Within DFT-r2SCAN, Pb₂SnZn₂Se₅ (I4mm) is found to have an energy of formation of -0.47 eV per atom.